Simulation summary

- C on Ga's site with added H near the interface of Al2O3 on GaN(0001), 1.3 Å into the GaN from interface 1, the Ga face, (0001), of GaN against Al2O3: HSE (remark: one site in one model; the passivant doesn't stay bonded at the defect; this method missed its lab check) C-13 Fermi-contact coupling constant of the atom with the highest spin density, charge state +1 218.3 MHz
- C_O with added H near the a-Al2O3/a-InGaZnO4 interface, 0.1 Å into the a-InGaZnO4 from interface 2: HSE (remark: one site in one model; its depth differs with its charge; this method missed its lab check) C-13 Fermi-contact coupling constant of the atom with the highest spin density, charge state +2 31.7 MHz